Computed values

When Cu<sub>5</sub>AuSn<sub>2</sub> (Amm2) is calculated with r²SCAN, the E<sub>form</sub> is 0.03 eV/atom.
When Ge6Si9Sb (P1) (close pair) is calculated with GFN1-xTB (tight binding) (remark: doubtful: the reference from which the result counts may be unsound), the energy of the pair relative to the two isolated defects is 0.435 eV.
We ran LDA on InSb<sub>2</sub>Te<sub>4</sub> (C2/m) and found that its DOS near E<sub>F</sub> (about ±0.4 eV) is 0.386 states/eV per atom.
We ran SOGGA on an In<sub>2</sub>Se(001) slab (Cmcm) (12.0 Å slab) (remark: doubtful: it includes the strain energy of another functional's geometry) and found that its surface energy is 0.28 J/m2.
We ran HSE06 on a Mg-for-Ge substitution (6-fold site) in titanite-type CaGe<sub>2</sub>O<sub>5</sub> (C2/c) (1 out of 8) and found that its calculated E<sub>LUMO</sub> − E<sub>HOMO</sub> is 2.373 eV, its net magnetic moment of the simulation cell (spin only) is 2 Bohr magnetons and its largest local magnetic moment (spin contribution) is 0.765 Bohr magnetons.
We ran GGA-PBEsol on an Y-for-Ti substitution in L12 TiRh<sub>3</sub> (12.5% Y doping) and found that its DOS near E<sub>F</sub> (about ±0.4 eV) is 0.909 states/eV per atom.
We ran BEEF-vdW on an ordered Cd<sub>0.75</sub>Zn<sub>0.25</sub>S(11-20) slab (R3m) (6.0 Å slab) and found that its E<sub>vac</sub> − E<sub>CBM</sub> is 4.30 eV.
We ran r²SCAN on a HfGeS(100) slab (P4/nmm) (5.4 Å slab) and found that its electron work function is 4.43 eV.
We ran HLE17 on a Mg-for-Al substitution (site 4 of 5) in ordered In<sub>0.375</sub>Al<sub>0.625</sub>N (Cm) (1 out of 10) and found that its calculated largest gap near E<sub>F</sub> is 1.866 eV and its calculated E<sub>LUMO</sub> − E<sub>HOMO</sub> is 0.000 eV.
When Ba<sub>2</sub>LaAcO<sub>4</sub>I<sub>2</sub> (Amm2) is calculated with MACE-MPA-0 (machine-learned potential), the Voigt–Reuss–Hill shear modulus is 15.63 GPa, the Young's modulus E in the Hill approximation is 41.02 GPa, the ω<sub>max</sub>(Γ) of the simulation cell is 504.1 1/cm, the mixing enthalpy with respect to I4mm BaAcO<sub>2</sub>I and I4mm BaLaO<sub>2</sub>I is -2.360 meV per atom, the ν<sub>VRH</sub> is 0.312 and the polycrystalline longitudinal elastic wave velocity v<sub>l</sub> is 3.132 km/s.
When the (010) surface of RuRhPtAl3 (Amm2) (4.2 Å film) is calculated with LDA (remark: doubtful: it includes the strain energy of another functional's geometry), the surface energy is 2.54 J/m2.
We ran HISS on BeP<sub>2</sub> (P2<sub>1</sub>/c) and found that its calculated largest gap near E<sub>F</sub> is 2.102 eV and its calculated E<sub>LUMO</sub> − E<sub>HOMO</sub> is 2.102 eV.
We ran GW (G₀W₀@r²SCAN) on a RbHS(010) slab (P2<sub>1</sub>/m) (5.0 Å slab) (remark: doubtful) and found that its calculated E<sub>g</sub> is 6.32 eV.
When a Ta<sub>2</sub>Fe<sub>3</sub>Co(10-10) slab (P6<sub>3</sub>/mmc) (12.2 Å slab) is calculated with GGA-PBEsol, the electron work function is 4.36 eV.
We ran MACE-MPA-0 (machine-learned potential) on SrCoNi<sub>2</sub> (R-3m) (remark: without LO-TO splitting) and found that its highest optical phonon frequency at Γ is 241 1/cm.
When ordered In<sub>0.25</sub>Ga<sub>0.75</sub> (P4mm) is calculated with HISS, the DOS near E<sub>F</sub> (about ±0.4 eV) is 0.336 states/eV per atom.
When CaCu<sub>9</sub>Cd<sub>2</sub> (P4/mbm) is calculated with GGA-PBEsol, the atomic volume is 14.2 Å3/atom.
We ran r²SCAN on a Mo<sub>2</sub>RhNi(110) slab (Pmmm) (11.0 Å slab) and found that its surface energy is 2.59 J/m2.
When a Sc-for-Ti substitution in a sheet of TiCl<sub>2</sub> (1 out of 12) is calculated with GGA-PBEsol, the electron work function is 4.28 eV.
When a P-for-Se substitution in Sn<sub>3</sub>Ge<sub>4</sub>SeTe<sub>6</sub> (R3m) (1 out of 4) is calculated with GGA-PBEsol, the substitution energy E<sub>sub</sub> is 0.88 eV.
When a Co-for-Pt substitution in TiMnPtAl (F-43m) (1 out of 8) is calculated with PBEsol+DMFT, the largest long-lived d-shell local moment in the paramagnetic state is 2.268 Bohr magnetons and the largest equal-time local magnetic moment of any d shell is 2.732 Bohr magnetons.
When a Cd-for-Ag substitution in chalcopyrite AgAlSe<sub>2</sub> (1 out of 10) is calculated with HSE06 (remark: doubtful: it includes the strain energy of another functional's geometry), the substitution energy E<sub>sub</sub> is 1.13 eV.
We ran GW (G₀W₀@r²SCAN) on Pb substituting for Tl (site 1 of 2) in CsRbTl2I4 (P2/m) (1 in 8) (remark: doubtful) and found that its calculated largest gap near E<sub>F</sub> is 2.230 eV.
We ran GGA-PBEsol on a (001) film of AuCuIn (ca. 14 Å thick, in the ordered crystal's own setting, outermost In sites occupied by Sn) and found that its ⟨d<sub>NN</sub>⟩ is 2.693 Å, its vertical distance between the top and bottom atoms is 11.17 Å and its d<sub>NN</sub> between a substituted site and the rest of the film is 2.811 Å.